First-principles data

With the study of a defect (r2SCAN, against HSE06's band edges, with one trapped carrier's self-interaction removed), we obtain for Na on Ca's site in CaTi2O5 [Pmmn] an energy of formation of the defect with the Fermi energy at the gap centre, in the growth limit that favours it of 0.77 eV and a mid-gap defect formation energy minimised over sites and allowed chemical potentials of 0.77 eV.

Calculations on a Co-on-Zn substitution in GaInZnO₄ [R3m] with the study of a defect (r2SCAN, against HSE06's band edges) yield an energy of formation of the defect with the Fermi energy at the gap centre, in the growth limit that favours it of -0.33 eV.